Computed values

DFT-HSE06 predicts that CaVB4 (space group P6/mmm) has a formation energy of -0.48 eV per atom.
PET-MAD-S 1.6 (machine-learned potential) predicts that Sn3GeC2Pb2 (space group R3m) has a formation energy of 0.73 eV per atom.